Task: estimate the DFT (PBE) result for Hf₃Fe₄Si₆ [#139].
Answer: E_f -0.57 eV atom⁻¹

Task: estimate the DFT (PBE) result for Ir₂MoB₄ [#71].
Answer: E_f -0.20 eV atom⁻¹

Q: What does DFT (PBEsol) give for AgAlAs2P2 [C2]?
A: The E_f is -0.08 eV atom⁻¹.

Task: estimate the DFT-LDA result for MoSnTe₄ [#10] (remark: doubtful: it includes the strain energy of another functional's geometry).
Answer: E_f -0.06 eV atom⁻¹